DFT results

- HfSnSe2Te2 [P-3m1], neutral Te-on-Sn antisite, 24-atom cell: HSE06+D3(BJ) density of states within about 0.4 eV of the Fermi level 0.109 states/eV per atom
- GaLa2Pt [P21/m]: HSE density of states within about 0.2 eV of the Fermi level 0.683 states/eV per atom
- AuMgSr [Pnma]: r²SCAN lattice constant a 7.795 Å, lattice constant b 4.486 Å, lattice constant c 9.014 Å, density 6.510 g/cm³, mean distance to the nearest neighbour 2.987 Å, shortest distance between two atoms 2.859 Å
- Sc2V3O8 [C2/m], (100) surface, 5.0 Å film: GGA-PBEsol density of states within about 0.2 eV of the Fermi level 0.562 states/eV per atom, spin polarisation near the Fermi level 92.39 %, largest spin moment on one atom 1.224 μB
- Nb2PtV [P42/mmc], Zr_V, site fraction 1/8: r²SCAN (remark: doubtful) density of states within about 0.4 eV of the Fermi level 0.853 states/eV per atom, spin polarisation near the Fermi level 5.88 %, largest spin moment on one atom 1.705 μB
- HfMn2Pt9 [P4/mmm], Ag substituting for Pt (site 4 of 4), 2.78% Ag: r²SCAN density of states within about 0.4 eV of the Fermi level 0.619 states/eV per atom, spin polarisation near the Fermi level 17.92 %, net spin moment of the cell 36.9 μB, largest spin moment on one atom 4.185 μB
- H4NF [P-43m]: HSE calculated band gap 8.68 eV
- AlAs4B2In5Sb4 [Imm2]: r²SCAN formation energy -0.03 eV per atom
- AsHfTi [I4/mmm]: r²SCAN lattice constant a 3.747 Å, lattice constant c 14.73 Å, density 9.675 g/cm³, mean distance to the nearest neighbour 2.694 Å, mean distance from Hf to its 5 nearest neighbours 2.757 Å
- IO5Sr2 [C2], (100)-oriented surface, 13.6 Å slab: r²SCAN surface energy 0.98 J/m²
- MgCdHgTe3 [Cm]: DFT-LDA hole mass (harmonic mean over directions) 0.147 m_e
- Cu2InS2Se [Cc], (010)-oriented surface, 17.4 Å slab: GGA-PBEsol surface energy 0.56 J/m²